Computed values

crystal  symmetry  system  functional  remark  spin population summed over all Al atoms [electrons]  spin population summed over all In atoms [electrons]  spin population summed over all O atoms [electrons]
α-Al2O3  R-3c  In on Al's site, charge -1, spin 1/2, about C3 symmetry  DD-PBE0 on HSE06 geometries  this charge is never the stable one  0.04  0.41  0.55